## 4H-SiC/SiO2 heterostructure formed on the polar faces (model no. 3), added C atom (bonded to 1 O at 1.29 Å, 1 C at 1.44 Å and 1 Si at 1.94 Å; 1.0 Å into the amorphous SiO2 from the interface at the C face (000-1) of 4H-SiC) at interstitial C (charge +2; 1.0 Å into the amorphous SiO2 from the interface at the C face (000-1) of 4H-SiC) in a stack
HSE06 results
remark: one small model of the interface; atoms move off their sites; a lower structure may be missing
ground-state IAO charge of C: 0.13 e